r²SCAN+rVV10 with HSE06 band edges predicts that hexagonal copper(I) iodide (11$\bar{2}$0)/lutetium niobate (010) has a valence band step from the substrate to the film of 3.41 eV and a conduction band step from the substrate to the film of 0.799 eV.
HSE06 + spin-orbit coupling gives the Ge$_{0.875}$Sn$_{0.125}$/Si$_{0.21875}$Ge$_{0.65625}$Sn$_{0.125}$ interface, coherently strained to (001)-oriented Ge$_{0.895}$Sn$_{0.105}$ a conduction band step from the first layer to the second layer of 0.270 eV, a valence band step from the second layer to the first layer of 0.136 eV, a computed band gap of the first layer of 0.278 eV and a computed band gap of the second layer of 0.684 eV.
r²SCAN+rVV10 gives a film of ditantalum nitride (10$\bar{1}$0) on tetragonal zirconia(001) a shortest interatomic distance across the interface of 2.08 Å and an interfacial dipole shift of -0.413 eV.
r²SCAN+rVV10 with HSE06 band edges gives calcium sulfide (100)/perovskite calcium stannate (010) a valence band step from the substrate to the film of 1.68 eV and a conduction band step from the substrate to the film of 0.868 eV.
r²SCAN+rVV10 gives a film of YPt$_{2}$(110) on aluminum nitride (11$\bar{2}$0) a shortest interatomic distance across the interface of 2.22 Å and an interfacial dipole shift of 0.0262 eV.
r²SCAN+rVV10 with HSE06 band edges gives P2/c LuTaO4(010) on Fd-3m Si(111) a valence band step from the substrate to the film of -3.74 eV and a conduction band step from the substrate to the film of 0.850 eV.
r²SCAN+rVV10 with HSE06 band edges gives the nickel monoboride (010)/tetragonal germanium dioxide (100) interface, lattice match 2 (remark: this method failed a lab check: a barrier's change between two metals on one substrate) an n-type Schottky barrier of -0.202 eV and a p-type Schottky barrier of 3.95 eV.
HSE06 + spin-orbit coupling gives the In$_{0.4375}$Ga$_{0.5625}$As/In$_{0.1875}$Al$_{0.4375}$Ga$_{0.375}$As interface, coherently strained to (001)-oriented In$_{0.25}$Al$_{0.75}$As a conduction band step from the first layer to the second layer of 0.534 eV, a valence band step from the second layer to the first layer of 0.284 eV, a computed band gap of the first layer of 0.743 eV and a computed band gap of the second layer of 1.56 eV.